Simulation summary

C17H13ClN2O (P-1, triclinic) | HSE06 | calculated least direct gap: 3.34 eV | calculated band gap with spin-orbit coupling: 3.23 eV